Within r²SCAN+rVV10, Ca5Sb3 (P63/mcm) (remark: without LO-TO splitting) is found to have an ω_max(Γ) of 249 cm⁻¹. Within DFT (r2SCAN), ordered inverse spinel magnesium gallate (P4_122) is found to have a phonon cut-off frequency ν_max of 748 cm⁻¹, a highest LO phonon frequency at Γ of 748 cm⁻¹, an average phonon wavenumber of 401 cm⁻¹, a Debye temperature from the mean phonon frequency of 769 K, a widest phononic band gap of 0 cm⁻¹ and a phonon zero-point energy EZP of 74.6 meV/atom. Within DFT (r2SCAN), PrBS3 (Pna21) (remark: signs depend on the cell's orientation) is found to have an electronic contribution to the Pockels coefficient r42 of -2.24 pm/V, an electronic contribution to the Pockels coefficient r23 of -2.21 pm/V, an electronic contribution to the Pockels coefficient r33 of 1.97 pm/V, an electronic contribution to the Pockels coefficient r51 of 0.35 pm/V and an electronic contribution to the Pockels coefficient r13 of 0.38 pm/V. Within r²SCAN and HSE06, CuZrF6 (P-1) is found to have an electronic part of the relative permittivity (εel) of 2.22, an ionic permittivity of 4.80, a refractive index n of 1.49, a n_max − n_min of 0.028, a reflectance R (hν < Eg) of 0.039 and an electronic polarizability of 7.89 Å³ per formula unit. Within r²SCAN+U, Zn2Mo3O8 (P63mc) is found to have a highest longitudinal-optic (LO) polar mode frequency of 846 cm⁻¹. Within DFT (r2SCAN), CuMg(SeO3)2 (C2/m) (for T = 600 K) is found to have a 50% quantile of the κL-weighted phonon frequency distribution of 63 cm⁻¹ and a 90% quantile of the κL-weighted phonon frequency distribution of 225 cm⁻¹. CdAlBiTe (R3m) was studied in r²SCAN and r²SCAN+rVV10, where its highest longitudinal-optic (LO) polar mode frequency equals 312 cm⁻¹. Within r²SCAN+U, NiCoRhO4 (P4_122) (for T = 600 K) is found to have a cubic force at classical thermal amplitudes (% of harmonic) of 24, a percentage contribution of four-phonon processes to the scattering of heat-carrying phonons of 6 and a percentage of lattice thermal conductivity from wave-like tunnelling of 7. Within DFT (r2SCAN), Ag2SiTe3 (Cmc2_1) is found to have a refractive index for polarisation parallel to the a-axis of 3.122, an index of refraction for b-polarized light of 3.090 and a refractive index nc (E ∥ c) of 3.350. Within DFT (r2SCAN), Ca4SbPO (I4mm) is found to have a phonon free energy at 50 K of 36 meV/atom, a phonon free energy at 100 K of 33 meV/atom, a phonon free energy at 200 K of 16 meV/atom, a phonon free energy at 298 K of -12 meV/atom, a phonon free energy at 600 K of -137 meV/atom and a phonon free energy at 1000 K of -363 meV/atom. CB electrons in potassium tetraselenoantimonate (R3c) was studied in HSE06+SOC, where its S at carrier concentration 1e+18 cm⁻³ and T = 900 K equals -617 uV/K, its S at carrier concentration 1e+19 cm⁻³ and T = 900 K equals -419 uV/K, its S at carrier concentration 1e+20 cm⁻³ and T = 900 K equals -232 uV/K and its S at carrier concentration 1e+21 cm⁻³ and T = 900 K equals -84 uV/K. Within r²SCAN+U, Ba4Mn3O10 (Cmce) is found to have a mean on-site interatomic force constant (IFC) for Ba of 105 N/m, a mean on-site interatomic force constant (IFC) for Mn of 440 N/m and a mean on-site interatomic force constant (IFC) for O of 177 N/m.